DFT results

compound	case	method	remark	result
Sb at the Σ3 (110) twist grain boundary in bcc Mo	one solute atom per 0.84 nm²	r2SCAN meta-GGA	not checked against measurements	free-surface segregation energy from a substitutional site in bulk Mo (negative if bound) (solute at its most stable site on either fracture surface) -2.76 eV
Zn at the coincidence interface of Mo(110) with β-Si3N4(0001)	one solute atom per 1.05 nm², matched at 15:2 surface cells, rotated by 19.5°, Si3N4 strained by 3.6% and 1.5%	r2SCAN meta-GGA	not checked against measurements; an idealized interface, with no sites tried inside the Si3N4; the fracture surfaces are metastable	free-surface segregation energy from a substitutional site in bulk Mo (negative if bound) (solute on the Mo fracture surface) -1.00 eV
nickel segregated at the Mo(110)∥Si-terminated 3C-SiC(111) coincidence interface	solute coverage 1 atom per 0.84 nm², 6:5 coincidence cell, 19.5° rotation, SiC strained 2.3% and 0.2%	r2SCAN meta-GGA	not checked against measurements; an idealized interface, with no sites tried inside the SiC; includes a transfer of charge that parted faces wouldn't have	free-surface segregation energy from a substitutional site in bulk Mo (negative if bound) (solute on the SiC fracture surface) -0.68 eV